RbI3 (Pnma, no. 62) / HSE / calculated band gap: 2.6 eV
SnCaBa (P4/nmm, no. 129) / r²SCAN / Ca quadrupolar coupling constant C_Q (absolute value): 0.561 MHz / maximum calcium nuclear quadrupole resonance (NQR) frequency: 0.120 MHz / principal component of the electric field gradient at the tin site: 3.07 ×10²¹ V/m² / tin electric field gradient (EFG) asymmetry parameter: 0.00
PdSc3Si3 (C2/m, no. 12) / r²SCAN / heat of formation: -0.9 eV atom⁻¹
PKU-5 (Al4B6O15) / r²SCAN / conduction-band effective mass: 0.62 m0
PdCs2At2Cl4 (I4/mmm, no. 139) / r2SCAN+rVV10 shifted to the HSE06 gap / photon energy hν at the 10 per micron onset of direct absorption: 1.90 eV / ideal solar conversion efficiency of a 0.5 micron thick PV cell without phonon-assisted absorption: 23.0 %
TlK2RbBr4 (P2/m, no. 10) / r2SCAN+rVV10 / ΔE(VB1–VB2): 0.69 eV
Pb2HfO6 (P42/mnm) / r²SCAN / conduction-band effective mass: 0.24 m0
BiSrS3 (P2_12_12_1, no. 19) / r2SCAN+rVV10 / energy above the convex hull: 0.0 meV/atom / energy of cohesion: 3.99 eV atom⁻¹ / crystal density: 5.22 g/cm³ / formation energy with SOC: -1.190 eV atom⁻¹